First-principles data

| Formula | System | Functional | Remark | Result |
|---|---|---|---|---|
| amorphous oxide of In and Ga in the atomic ratio 3:1 | O atom (bonded to 4 In; 2.88 Å from the defect) at an O vacancy (charge 0; the missing O was bonded to 3 In; nearest metals In at 1.8 Å, In at 2.2 Å, In at 2.3 Å, In at 2.8 Å and Ga at 3.8 Å) | LAK on r²SCAN geometries | such values missed their lab check; a learned potential made the glass | electric quadrupole coupling constant C_Q of the O-17 nucleus 3.42 MHz |
| amorphous oxide of In and Zn in the atomic ratio 2:1 | O atom (neighbours In at 2.07 Å (which has 5 O), In at 2.12 Å (6 O), In at 2.14 Å (5 O), In at 2.45 Å (5 O); 2.38 Å from the defect) at an O vacancy holding one H (charge +1; as H on metal; the missing O was bonded to 3 In and 1 Zn; nearest metals Zn at 1.8 Å, In at 2.1 Å, In at 2.3 Å, In at 2.6 Å and In at 3.4 Å) | LAK on r²SCAN geometries | such values missed their lab check; a learned potential made the glass; the sign means little, as η is near 1 | electric quadrupole coupling constant C_Q of the O-17 nucleus -2.16 MHz; quadrupolar asymmetry parameter η_Q 0.85 |
| low-density non-crystalline InGaZnO₄ (mass density 5.53 g/cm³) | O atom (bonded to 1 In and 2 Ga; 3.08 Å from the defect) at interstitial H (charge +1; as a hydroxyl; nearest metals Zn at 2.5 Å, Ga at 2.5 Å, Zn at 2.5 Å, Ga at 2.7 Å and Zn at 3.0 Å) | r²SCAN | such values missed their lab check; a learned potential made the glass | electric quadrupole coupling constant C_Q of the O-17 nucleus 5.49 MHz; quadrupolar asymmetry parameter η_Q 0.46 |
| amorphous In-Ga-Zn oxide (In:Ga:Zn = 2:1:1) | O atom (of a hydroxyl; neighbours In at 2.24 Å (which has 5 O), In at 2.35 Å (6 O), In at 2.48 Å (4 O); H at 0.968 Å; 0.97 Å from the defect) at interstitial H (charge -1; as a hydroxyl; nearest metals In at 2.7 Å, In at 2.8 Å, In at 2.9 Å, Ga at 2.9 Å and Ga at 2.9 Å) | HSE06 on r²SCAN geometries | such values missed their lab check; a learned potential made the glass; metals trap two of the electrons, and in HSE06 such forms are almost never as stable as charge +1; includes a lasting rearrangement of the glass | electric quadrupole coupling constant C_Q of the O-17 nucleus -6.18 MHz; quadrupolar asymmetry parameter η_Q 0.73 |
| amorphous 1:1:4 indium-gallium-zinc oxide | O atom (bonded to 1 In and 3 Zn; 3.32 Å from the defect) at an O vacancy (charge +2; the missing O was bonded to 1 In, 1 Ga and 1 Zn; nearest metals In at 2.3 Å, Zn at 2.5 Å, Ga at 2.7 Å, In at 3.4 Å and In at 3.5 Å) | r²SCAN | such values missed their lab check; a learned potential made the glass; the sign means little, as η is near 1 | electric quadrupole coupling constant C_Q of the O-17 nucleus 1.92 MHz; quadrupolar asymmetry parameter η_Q 0.99 |
| amorphous 1:3:2 indium-gallium-zinc oxide | O atom (bonded to 1 In and 3 Zn at 2.02 to 2.10 Å), pristine, quenched model 4 | r²SCAN | such values missed their lab check; a learned potential made the glass | electric quadrupole coupling constant C_Q of the O-17 nucleus -1.94 MHz; quadrupolar asymmetry parameter η_Q 0.69 |
| amorphous 1:1:2 indium-gallium-zinc oxide | O atom (bonded to 2 In and 1 Zn; 3.98 Å from the defect) at interstitial H (charge -1; as H on metal; nearest metals Zn at 1.8 Å, In at 1.9 Å, Zn at 2.9 Å, Ga at 3.0 Å and Zn at 3.2 Å) | HSE06 on r²SCAN geometries | such values missed their lab check; a learned potential made the glass; usually not the lowest form at this charge | electric quadrupole coupling constant C_Q of the O-17 nucleus 4.16 MHz |
| am-In₂O₃ | O atom (bonded to 4 In at 2.09 to 2.33 Å), pristine, quenched model 3 | r²SCAN | such values missed their lab check; a learned potential made the glass | electric quadrupole coupling constant C_Q of the O-17 nucleus -1.57 MHz; quadrupolar asymmetry parameter η_Q 0.49 |